Calculated properties

- monoclinic Mo5Ti(1 0 -1) surface in #12: r2SCAN surface energy per unit area 3.1 J/m2